Simulation summary

We ran scalar-relativistic MP2 on an isolated pair of neutral Ar and Lu atoms (lowest electronic state found, relative to the separate atoms) (remark: not checked against measurements) and found that its interaction energy (1 Å apart) is 136.0 eV, its interaction energy (1.1 Å apart) is 90.66 eV, its interaction energy (1.2 Å apart) is 61.02 eV, its interaction energy (1.3 Å apart) is 41.88 eV, its interaction energy (1.4 Å apart) is 29.18 eV and its interaction energy (1.5 Å apart) is 20.44 eV.

We ran scalar-relativistic MP2 on a pair of neutral Nb and Lu atoms in vacuum (state: lowest found, energy reference: free atoms) (remark: not checked against measurements; far from CCSD(T), as second order isn't enough) and found that its interaction energy (1.5 Å apart) is 16.38 eV and its interaction energy (1.6 Å apart) is 8.732 eV.